First-principles data

Q: What does harmonic transition-state theory on r2SCAN+rVV10//rev-vdW-DF2 give for BBB* dissociation to B2* + B* on the CoAl(110) surface exposing both Al and Co (remark: the same calculation in rev-vdW-DF2 missed its lab check on barriers; the saddle has no imaginary mode on a rigid slab; the slab's lower magnetic state isn't used)?
A: The base-10 logarithm of the forward reaction rate constant in s⁻¹ at 200 °C is 0.6, the base-10 logarithm of the forward reaction rate constant in s⁻¹ at 300 °C is 2.7 and the base-10 logarithm of the forward reaction rate constant in s⁻¹ at 400 °C is 4.1.

Q: What does r2SCAN ΔSCF on r2SCAN+rVV10 geometries give for a surface Zr atom (bonded to 6 O, and to N of the adsorbate; 1.5 Å below the adsorbate-free surface's top heavy atom) beside intact adsorbed SiMe2(NMe2)2 on surface-hydroxylated m-ZrO2(-111) (4.5 OH_br/nm²) (θ = 0.75 nm⁻²) (remark: its lab check passed, but had no case like this; a bond of the surface opens; less sure for a transition metal in a compound)?
A: The EB(Zr 3d5/2) − EB(substrate Zr 3d5/2) is -0.15 eV, the ΔBE_initial(Zr 3d5/2) vs. substrate peak is -0.19 eV and the ΔBE_final(Zr 3d5/2) vs. substrate peak is 0.04 eV.

Task: estimate the rev-vdW-DF2 result for the reaction CH2NC(CH3)NC* → CHNC(CH3)NC* + H* on Ru(10-15) (remark: not checked against measurements).
Answer: reaction energy at infinite separation of the adsorbed species -0.20 eV

Task: estimate the HSE06 result for a Ga vacancy with added 3 H near the interface of amorphous Al2O3 on amorphous InGaZnO4 (0.4 Å into the amorphous InGaZnO4 from interface 1) (remark: one site in one model; includes a wider rearrangement of the stack; not checked against measurements).
Answer: ΔE_pass relative to H2 molecules, EF at mid-gap of a-InGaZnO4 (negative = exothermic) -5.66 eV

Task: estimate the scalar-relativistic LDA result for an isolated neutral Ni–Cs atom pair (lowest-energy electronic solution found, vs. two non-interacting atoms) (remark: not checked against measurements).
Answer: interaction energy ΔE_int at 2.2 Å -2.171 eV

Task: estimate the rev-vdW-DF2 on r2SCAN+rVV10 geometries result for the reaction Si-CH3 + HCl → Si-Cl + CH4 of one molecule with one Si-CH3 bond in methyl-terminated OSG (SiCOH) with Me/Si = 1.0 (Si22C22O33H66 cell) (a single typical 1.84 Å bond between the attacked Si (bound to 3 O, 1 C) and the leaving C (bound to 3 H, 1 Si, angles to the bond 111°, 111°, 111°)) (remark: barely checked against measurements; the glass is a bond-switching model; probably about 0.2 eV too low, to judge by coupled cluster on molecules).
Answer: energy of the activated complex relative to the free gas and the bare glass 1.58 eV and activation energy Ea from the lowest-energy pre-reaction state at the bond 2.08 eV

Task: estimate the r2SCAN result for an O atom (bonded to 1 In and 2 Ga at 1.84 to 2.26 Å) in amorphous InGaZnO4 with a low mass density of 5.53 g cm⁻³ (no defects, quench #1) (remark: such values missed their lab check; a learned potential made the glass).
Answer: C_Q (e²qQ/h) of ¹⁷O 4.97 MHz and EFG tensor asymmetry 0.79

Q: What does r2SCAN on HSE06 geometries give for a magnesium dopant on a gallium site (MgGa) in beta-gallium oxide (C2/m) (charge +1, spin 1, on the Ga site with 6 O at a mean 2.00 Å, about C1 symmetry, nucleus: Ga with 4 O at 1.81 to 1.90 Å, 4.58 Å from the atom with the most spin) (remark: the isotropic part lacks core polarization; in a test radical the isotropic part was over 25% off the all-electron value)?
A: The A_iso(⁶⁹Ga) is -29.6 MHz and the dipolar hyperfine coupling T(⁶⁹Ga) (A∥ = A_iso + 2T) is -0.48 MHz.

Q: What does r2SCAN give for H_i in a-In-Ga-O (In:Ga = 1:5) (+1 charge, hydroxyl H on an O linked to Ga at 2.02, 2.15 Å and In at 2.32 Å, next O at 1.68 Å from H) (remark: a learned potential made the glass; this method's wavenumbers just missed their lab check)?
A: The harmonic O–H bond-stretching wavenumber is 3214 cm-1, the O–H bond distance is 0.991 Å and the Bader charge on H is 0.63 e.

Q: What does PBE0-D3(BJ)//ωB97X-D3(BJ) give for gaseous OEt (name: ethoxyl radical) (remark: this method's mean absolute error is over its lab check's limit; a structure keeps a stray imaginary mode)?
A: The adiabatic EA is 1.46 eV.

Task: estimate the r2SCAN+rVV10 result for (Si, Ti) co-doped monoclinic HfO2 (P21/c) with 3.12% Si and 3.12% Ti on the cation sites (fully relaxed, single Hf30SiTiO64 SQS) (remark: not checked against measurements).
Answer: smallest of the three pseudocubic lattice parameters 5.077 Å, length of the middle pseudocubic axis 5.136 Å and longest pseudocubic lattice parameter 5.287 Å

Task: estimate the transition-state theory on HSE06-D3(BJ)//r2SCAN+rVV10 result for the reaction O-[C5H15N2Si]* + MoCl5 → O-MoCl4* + [C5H15N2Si]Cl at a full inhibitor layer of tris(dimethylamino)(methyl)silane (bound by SiMe(NMe2)3 + H* → SiC5H15N2* + C2H7N; 1.4 per nm²) on a-SiO2 with an OH site density of 4.1 sites/nm² (at a gas pressure of 10 Pa, in a 1.45 nm² simulation cell) (remark: not checked against measurements; its electronic state is in doubt; one patch of a glass that a learned potential made; the adsorbed precursor is ionized, so this holds only at about one per cell; the slab has a lower form; with estimated vibrations).
Answer: log10(r_net / s⁻¹) per site at 250 °C, competing reactions neglected -13.1, log10(r_net / s⁻¹) per site at 400 °C, competing reactions neglected -10.3 and log10(r_net / s⁻¹) per site at 550 °C, competing reactions neglected -8.5

Q: What does harmonic transition-state theory on optB88-vdW//rev-vdW-DF2 give for the reaction CH2C(O)CHCHCHCHCH* → CH2C(O)CHCHCH* + C2H2* on Mo(110) (remark: the same calculation in rev-vdW-DF2 missed its lab check on barriers)?
A: The base-10 logarithm of the forward reaction rate constant in s⁻¹ at 200 °C is 4.4, the base-10 logarithm of the forward reaction rate constant in s⁻¹ at 300 °C is 5.9, the base-10 logarithm of the forward reaction rate constant in s⁻¹ at 400 °C is 7.0 and the log10(k_rev/s⁻¹) at 300 °C, per site at unit coverages is -2.4.

Task: estimate the r2SCAN+rVV10 result for 5L WSe2 (AbA/BcB/AbA/BcB/AbA) (site order: bottom to top, uppercase = anion).
Answer: lattice constant (fixed at the monolayer value) 3.303 Å, potential step ΔV (upper minus lower vacuum) 0.0 mV and out-of-plane 2D polarization (positive upward) 0.000 pC/m

Q: What does harmonic transition-state theory on RPBE//rev-vdW-DF2 give for the reaction MoO2Cl2* + SiH3* → MoO2Cl* + SiH3Cl* on Si-terminated Mo5Si3(110)?
A: The log10 k_fwd (s⁻¹ per site, unit coverages) at 200 °C is 1.1, the log10 k_fwd (s⁻¹ per site, unit coverages) at 300 °C is 3.2, the log10 k_fwd (s⁻¹ per site, unit coverages) at 400 °C is 4.7 and the log10(k_rev/s⁻¹) at 300 °C, per site at unit coverages is 1.2.

Task: estimate the r2SCAN+rVV10 on r2SCAN geometries result for a single added Cu atom in borophosphosilicate glass of composition B:P:Si = 3:2:14 (charge q = +1, average of all cells) (remark: not checked against measurements; the glass is a bond-switching model; a lower path may be missing).
Answer: activation barrier for moving 10 Å from the ground-state site 1.69 eV

Task: estimate the HSE06 result for missing O atom with 2 H atoms added, near the boundary of amorphous Al2O3 on amorphous In3GaZn2O8 (z = 0.4 Å into amorphous Al2O3, with z = 0 at interface 2) (remark: one site in one model; a nearby site is lower; a lower state of another sort isn't counted; includes a wider rearrangement of the stack; a lower structure may be missing; the passivant doesn't stay bonded at the defect; the defect moves or rebonds away from this site; its depth differs with its charge; not checked against measurements).
Answer: ΔE_pass relative to H2 molecules, EF at mid-gap of a-In3GaZn2O8 (negative = exothermic) -2.16 eV

Task: estimate the r2SCAN result for an O atom (neighbours Ga at 1.93 Å (which has 4 O), Zn at 2.00 Å (4 O), Zn at 2.00 Å (4 O), In at 2.51 Å (5 O); 2.87 Å from the defect) at an O vacancy (charge +2; the missing O was bonded to 1 In and 2 Zn; nearest metals In at 2.3 Å, Zn at 2.6 Å, Zn at 2.9 Å, Zn at 2.9 Å and Zn at 3.1 Å) in amorphous In-Ga-Zn oxide (In:Ga:Zn = 1:3:6) (remark: such values missed their lab check; a learned potential made the glass; the sign means little, as η is near 1).
Answer: C_Q (e²qQ/h) of ¹⁷O -2.25 MHz and EFG tensor asymmetry 0.97

Task: estimate the r2SCAN-D4//ωB97X-D3(BJ) result for the gas-phase reaction Ru(cyclo[CHCHCHCHN])(EtCp) + C6H5OH → Ru(OC6H5)(EtCp) + cyclo[CHCHCHCHNH] (second reactant: a molecular model of a phenolic hydroxyl; surface modeled: an oxidised carbon mask, or a resist) (remark: not checked against measurements; the new group bends back onto the metal, which a surface may not allow).
Answer: molar reaction enthalpy ΔrH at T = 298 K 107.9 kJ mol⁻¹

Task: estimate the HSE06 result for oxygen vacancy in amorphous indium–zinc oxide (In:Zn atomic ratio 1:2) (average over 4 sites, each O site surrounded by 1 In + 3 Zn) (remark: a learned potential made the glass; probably too shallow; leaves out levels buried in the valence band; some of its traps are shallow in r2SCAN, and may ionise in a larger cell).
Answer: EKS − E_CBM for the filled defect level, q = 0 -0.94 eV

Q: What does r2SCAN+rVV10 give for the removal of one surface atom as AlF3(g) on bare RuAl(110) following fluorine adsorption, 12.0 × 10¹⁴ cm⁻² F added (lateral cell area of 1.00 nm²) (remark: not checked against measurements; a rebuilt layer, which a real surface needn't reach; an upper bound; r2SCAN+rVV10's magnetism here may be an artefact)?
A: The energy required for removal at the least strongly held site found, any ligands being taken from the surface is 3.64 eV.

Task: estimate the ωB97M-V//PBE0-D3(BJ) result for the gas-phase reaction GaMe3(C2H4) → GaMe3 + C2H4 (remark: this method missed its lab check; a ligand is only loosely held).
Answer: bond dissociation enthalpy (BDE) at 298 K 23.2 kJ mol⁻¹, reaction Gibbs free energy at 298 K and 1 bar -16 kJ mol⁻¹, reaction Gibbs free energy at 500 K and 1 bar -42 kJ mol⁻¹ and reaction Gibbs free energy at 700 K and 1 bar -67 kJ mol⁻¹

Task: estimate the PBE0-D3(BJ) on r2SCAN+rVV10 geometries result for the reaction Si-CH3 + NH3 → Si-NH2 + CH4 of one molecule with one Si-CH3 bond in OSG (SiCOH) with two methyl groups per three Si atoms (modeled as Si27C18O45H54) (a single typical 1.84 Å bond between the attacked Si (bound to 3 O, 1 C) and the leaving C (bound to 3 H, 1 Si, angles to the bond 109°, 110°, 113°)) (remark: not checked against measurements; the glass is a bond-switching model).
Answer: energy of the unreacted molecule adjacent to the bond vs. the isolated molecule and guest-free glass -0.26 eV

Q: What does LAK on r2SCAN geometries give for an O atom (bonded to 2 In and 1 Zn; 3.00 Å from the defect) at an O vacancy (charge 0; the missing O was bonded to 1 In and 2 Zn; nearest metals In at 1.8 Å, Zn at 1.8 Å, Zn at 2.2 Å, Zn at 2.8 Å and In at 3.4 Å) in amorphous In-Ga-Zn oxide (In:Ga:Zn = 1:1:2) (remark: such values missed their lab check; a learned potential made the glass)?
A: The C_Q (e²qQ/h) of ¹⁷O is 5.29 MHz.